Simulation summary

Within DFT-r2SCAN, Ti-substituted Si site in an a-SiO2 stack with TiN(001) electrodes on both sides and 1.7 more O per square nanometre (2.1 Å from the outermost atomic plane of the electrode at interface 1, coordinated by 1 N and 3 O, 8.6×10¹³ cm⁻²) (remark: one site in one model; not checked against measurements) is found to have a formation energy at the electrode's Fermi level (against hcp Ti and Si) of -1.57 eV.
an Al_Hf–V_O pair at the 180° domain wall lying in the (010) plane of the polar o-phase (Pca2₁) of HfO2 (Pbca-type wall reversing the tetragonal pattern but keeping polar-layer registry, q = +1 complex involving a 3-coordinate O site, at (0, 0, 0) and (-0.25, -0.25, 0.25) in the paraelectric parent cell, one per 53 Å² of wall) was studied in r²SCAN+rVV10 (remark: not checked against measurements; uncorrected for its images' field, which can attract the wall), where its absolute domain-to-domain energy difference of the defect equals 0.000 eV.
the gas-phase pre-insertion complex of CuI and SiH2 leading to Cu(SiH2I) (multiplicity: singlet) was studied in r²SCAN-D4//ωB97X-D3(BJ) (remark: not checked against measurements), where its relative enthalpy at 298 K (vs. separated reactants) equals -223.7 kJ mol⁻¹.
A C atom (bonded to O and 2 C, and to O of the surface) of intact adsorbed hexafluoroacetylacetone (enol) on Ir(111), with a quarter layer of O in fcc hollows (2×2) (coverage 0.98 per nm²) was studied in RPBE ΔSCF on r²SCAN+rVV10 geometries (remark: its lab check passed, but had no case like this; a bond of the surface opens), where its C 1s XPS peak position on a Fermi-referenced binding-energy scale calibrated with one measured line equals 287.45 eV.
Within RPBE on r²SCAN geometries, amorphous TaN with one Ta atom replaced by Be (mean across local environments, one per site) (remark: not checked against measurements; a learned potential made the glass; some hops don't start from their lowest state; some hops differ from the host atom's; only 2 sites gave a value; sites were chosen for an easy hop of the host's atom) is found to have a binding energy to a neighboring Ta vacancy (positive = attractive) of 0.36 eV and an activation energy of the vacancy hop relative to that of Ta itself (difference in barriers minus vacancy binding) of -1.11 eV.
Within ωB97M-V//PBE0-D3(BJ), the gas-phase reaction Ta(OEt)5 + NH3 → Ta(NH2)(OEt)4 + EtOH (remark: not checked against measurements; the saddle lies below the separated products; the barrier from the reactants' complex may be much higher) is found to have a Δ‡H (one step, 298 K, from separated reactants) of 12.3 kJ mol⁻¹, an apparent Gibbs free energy barrier of the single step at 298 K and 1 bar, relative to infinitely separated reactants of 60 kJ mol⁻¹, an apparent Gibbs free energy barrier of the single step at 500 K and 1 bar, relative to infinitely separated reactants of 93 kJ mol⁻¹ and an apparent Gibbs free energy barrier of the single step at 700 K and 1 bar, relative to infinitely separated reactants of 125 kJ mol⁻¹.
an O vacancy with added 2 H near the interface of amorphous Al2O3 on β-Ga2O3(-201) (at a depth of 1.1 Å in amorphous Al2O3 from interface 1) was studied in DFT-r2SCAN (remark: one site in one model; this method missed its lab check), where its Al-H bond length, charge state +2 equals 1.690 Å, its harmonic-approximation Al-H stretch wavenumber ν̃ at q = +2 equals 1474 cm^-1, its anharmonic Al–H stretching frequency, charge state +2 equals 1425 cm^-1, its harmonic Al-D stretch wavenumber at charge state +2 equals 1061 cm^-1 and its Al-D local vibrational mode (LVM) frequency with anharmonic correction, charge state +2 equals 1035 cm^-1.
A free-standing 0.63 nm diameter [001] nanowire of TiAl in P4/mmm (indices of the four-atom cell, 8 atoms per repeat, as Al4Ti4) was studied in DFT-r2SCAN (remark: magnetic here, unlike the bulk, perhaps spuriously), where its DOS at EF equals 0.385 states/(eV atom).
Within r²SCAN on HSE06 geometries, B replacing Ga (B_Ga) in wurtzite GaN (charge +1, spin 1/2, about C3v symmetry, nucleus: Ga with 4 N at 1.93 to 1.94 Å, 1.93 Å from the atom with the most spin, mean of 3 alike) is found to have a ⁶⁹Ga quadrupole coupling constant of 12.0 MHz and a spin-up minus spin-down electron count in the atom's Voronoi cell of -0.006 electrons.
Within DFT (LDA), wurtzite AlN with 12.5% Mg and 12.5% Ti on the cation sublattice (fully relaxed, single Al36Mg6Ti6N48 SQS) (remark: not checked against measurements) is found to have an a of 3.153 Å and a unit-cell edge c of 4.941 Å.
gaseous GeMe(OH) (name: hydroxo(methyl)germanium) was studied in binary-encounter-Bethe (BEB) theory on Hartree-Fock orbitals with an ωB97M-V threshold (remark: not checked against measurements), where its maximum total electron-impact ionization cross section equals 8.24 Å² and its E(σ_max) for electron-impact ionization equals 71 eV.
Within HSE06 ΔSCF, an O atom (bonded to 2 Si at 1.63 Å with an angle of 154°; 4.5 Å into the amorphous Si4O5N2 from the interface) in a stack of Si4O5N2 film on the Si(001) substrate (remark: atoms' shifts narrowly missed their lab check; one small model of the interface) is found to have a core-level shift (CLS) of O 1s from its mean binding energy at interior sites of the amorphous Si4O5N2 of 0.14 eV.
Ti(N(CH3)2)2Cp(NH) adsorbed on N/Ti-terminated TiN(100) was studied in RPBE//rev-vdW-DF2 (remark: the same calculation in rev-vdW-DF2 missed its lab check; some starts fell apart, so it may be short-lived), where its formation energy taking Ti(s), CH4(g), NH3(g) and H2(g) as the reference states equals 10.14 eV.
the gas-phase dissociation NMe2 → NMe + CH3 (parent molecule: dimethylaminyl radical) was studied in B2GP-PLYP-D3(BJ)//ωB97X-D3(BJ) (remark: not checked against measurements), where its ΔE_diss(0 K) equals 2.98 eV.
An O atom (in C2H7OSi; bonded to H and Si; accepting an H bond from O) of the adsorbed product of the step O-SiMe2(NMe2)* + H2O → O-SiMe2(OH)* + HNMe2 (earlier: SiMe2(NMe2)2 binds at O-H and loses NMe2 as HNMe2) on OH-terminated amorphous SiO2 (4.1 OH nm⁻²) (surface coverage 0.69 nm⁻²) was studied in r²SCAN ΔSCF on r²SCAN+rVV10 geometries (remark: its lab check passed, but had no case like this; one small patch, and a learned potential made the glass; the surface is metastable, as it has a lower form; the product may have lower forms), where its oxygen 1s ionisation energy referred to the adsorbate-free surface's vacuum level after calibration against a single measured line equals 538.62 eV, its O 1s BE shift from the substrate signal equals 0.42 eV, its O 1s XPS shift due to initial-state effects, measured from the substrate's own peak equals 0.04 eV and its O 1s final-state shift vs. the substrate line equals 0.38 eV.
Within DFT-PBEsol, the step along [1-10] on the (110) surface of MoSi2 (C11b structure, unreconstructed, one layer high, from the vicinal (1 1 -1) surface with terraces 7.8 Å wide, lowest-energy edge termination in PBEsol at midway chemical potentials, whose least coordinated atom is Si with 5 neighbours, with 1 more Si atom per period than the crystal and its terraces would have, for the Si atom with 5 neighbours within 3.13 Å) is found to have an atomic shift from the bulk-truncated position perpendicular to the vicinal plane (positive toward the vacuum) of -0.21 Å and an average bond length change relative to bulk of -1.8 %.
The H-Cu pair (H_i–Cu_Zn) in wurtzite ZnO in P63mc (charge +1, spin 1/2, about Cs symmetry, nucleus: O with 1 Cu at 1.84 Å and 3 Zn at 1.98 to 2.02 Å, 1.84 Å from the atom with the most spin, mean of 2 alike) was studied in DFT-HSE06, where its isotropic ¹⁷O hyperfine constant A_iso equals -14.9 MHz, its ¹⁷O dipolar hyperfine coupling T (A∥ = a_iso + 2T) equals -13.8 MHz, its CQ(¹⁷O) equals -1.48 MHz, its quadrupolar asymmetry parameter ηQ equals 0.85, its spin-up minus spin-down electron count in the atom's Voronoi cell equals 0.076 electrons and its site-projected net spin of s character (PAW sphere) equals 0.002 electrons.
Within rev-vdW-DF2//r²SCAN+rVV10, the reaction CoCp(CO)2 → C7H4CoO2* + H* (by C-H scission; CoCp(CO)2 = dicarbonyl(cyclopentadienyl)cobalt) at a full inhibitor layer of butanethiol (bound by BuSH → C4H9S* + ½ H2; 5.7 per nm²) on clean (0001) surface of ruthenium (A = 1.57 nm² per cell) (remark: not checked against measurements; a higher saddle may lie on the way; an unconfirmed saddle; the inhibitors move aside, over an unknown barrier) is found to have an energy of the transition state with respect to the separated reactants of 2.86 eV, an activation barrier from the adsorbed state of 3.19 eV and a shift of the transition-state energy by the inhibitor, inhibited less uninhibited surface, each at its best site of 5.58 eV.
A Zn atom (bonded to 4 O at 1.90 to 2.10 Å) in amorphous Ga-Zn oxide (Ga:Zn = 5:1) (defect-free, quenched sample 1) was studied in DFT-r2SCAN (remark: such values missed their lab check; a learned potential made the glass), where its electric quadrupole interaction constant C_Q(⁶⁷Zn) equals 27.2 MHz and its ηQ equals 0.41.
Within a collision-limit estimate on ωB97M-V//PBE0-D3(BJ), the gas-phase reaction Hf(SiH3)Cl3 → HfCl3 + SiH3 (remark: not checked against measurements) is found to have an upper bound on log10(k∞/s⁻¹) at 200 °C of -10.3, an upper bound on log10(k∞/s⁻¹) at 300 °C of -5.4 and an upper bound on log10(k∞/s⁻¹) at 400 °C of -2.0.
Co replacing Al (Co_Al) in NiAl in Pm-3m was studied in RPBE + defect scattering theory (remark: not checked against measurements; the functionals differ widely), where its dilute-limit defect resistivity per at.% equals 10.9 μΩ cm per at.%.
Within r²SCAN+rVV10, a B atom (bonded to 3 Cl, and to N of the surface) of intact adsorbed BCl3 on Si3N4 (amorphous, 4.3 NH2 + 4.3 NH per nm²) (surface coverage 0.86 nm⁻²) (remark: one small patch, and a learned potential made the glass; the surface is metastable, as it has a lower form) is found to have a shortest B–Cl bond of 1.84 Å, a maximum bond distance r_max(B–Cl) of 1.88 Å, a length of the B-N bond to the substrate of 1.55 Å and a vertical distance above the highest heavy atom of the adsorbate-free surface of 0.5 Å.
A Zn atom (bonded to 4 O; 3.59 Å from the defect) at an O vacancy holding one H (charge +1; as H on metal; the missing O was bonded to 3 In and 1 Ga; nearest metals Ga at 1.9 Å, In at 2.2 Å, In at 2.4 Å, In at 2.5 Å and Ga at 3.4 Å) in amorphous 2:1:2 indium-gallium-zinc oxide was studied in LAK on r²SCAN geometries (remark: such values missed their lab check; a learned potential made the glass), where its electric quadrupole interaction constant C_Q(⁶⁷Zn) equals 24.1 MHz.
Interstitial Rh in monoclinic HfO2 in P21/c (net spin 1 μB at charge +2 and 0 μB at charge +1) was studied in DD-r²SCAN (remark: the host also self-traps holes; such values missed their lab check), where its vertical photoluminescence energy for hole capture at charge +1 equals 1.80 eV and its vertical absorption energy for exciting a valence band electron to the defect at charge +2 equals 3.74 eV.
N (interstitial) at the (110) NiAl // (0001) Ru coincidence interface (0.93 nm² of interface per solute atom, supercell with 8:15 surface cells, rotation angle 30°, in-plane strains in Ru of -0.2% and -2.2%) was studied in DFT-r2SCAN (remark: not checked against measurements; an idealized interface, with no sites tried inside the Ru; the conductor would break within itself first), where its free-surface segregation energy from an interstitial site in bulk NiAl (negative if bound) (solute on the Ru fracture surface) equals -2.52 eV.
Within r²SCAN-D4//ωB97X-D3(BJ), electron-induced dipolar dissociation (DD) of an isolated W(NO) molecule into W⁺ and [NO]⁻ (remark: not checked against measurements; a ground state's spin is unsure) is found to have a thermodynamic threshold energy at 0 K of 10.98 eV.
gaseous HfCp(OH)2⁺ (singlet, cation of: (cyclopentadienyl)dihydroxohafnium) was studied in ωB97X-D3(BJ), where its net Hirshfeld charge on the Hf atom equals 1.02 e, its Hirshfeld charge on the Cp ligand equals 0.24 e and its net charge of each hydroxo group from Hirshfeld population analysis equals -0.13 e.
The removal of one surface atom as GeCl2(g) on initially bare Ge(100), with buckled dimers (p(2×2)), after adsorbing 4.7 Cl per nm² (1.28 nm² cell) was studied in RPBE//r²SCAN+rVV10 (remark: not checked against measurements; an upper bound), where its removal energy of the most easily removed site found, with surface species providing any ligands equals 1.90 eV.
Within DFT-HSE06, an Al interstitial (Al_i) in rhombohedral LiNbO3 in R3c (remark: a lower state may be missing; a further charge may be stable; this method missed its lab check) is found to have a lowest value of q among the stable charge states of 0.00 e.
a 4-atom Pt cluster on CH3-terminated Si(111), with one CH3 per top-layer Si atom (most stable structure located, not reacted with the substrate) was studied in r²SCAN+rVV10 (remark: this method missed its lab check; may include a change of the surface itself; includes a reaction with the surface; rests on an intact structure that is metastable against reacting with the surface), where its energy to remove one atom from the cluster as an isolated adatom equals -1.02 eV.
Within transition-state theory on r²SCAN+rVV10, the reaction Si-CH3 + H2 → Si-H + CH4 of one molecule with one Si-CH3 bond in amorphous SiC:H dielectric whose H atomic fraction is 42% (represented by Si40C44H60) (one representative site: d(Si–C) = 1.86 Å, attacked Si neighbors 4 C, leaving C neighbors 3 H + 1 Si, ∠Si–C–X = 107°, 113°, 114° from this bond) (remark: not checked against measurements; the glass is a bond-switching model; other bonds change too; no tunnelling or back reaction) is found to have a log10 of the pre-exponential factor in s⁻¹ at 900 °C, including the zero-point contribution of 11.2.
Within transition-state theory with Eckart tunneling on r²SCAN-D4//ωB97X-D3(BJ), the abstraction reaction HfCl4 + H → HfCl3 + HCl in the gas phase (remark: not checked against measurements; strong spin-orbit coupling is left out) is found to have a log10(k∞/cm³ molecule⁻¹ s⁻¹) at 100 °C of -18.9, a log10(k∞/cm³ molecule⁻¹ s⁻¹) at 200 °C of -16.9, a log10(k∞/cm³ molecule⁻¹ s⁻¹) at 300 °C of -15.6 and a log10(k∞/cm³ molecule⁻¹ s⁻¹) at 400 °C of -14.7.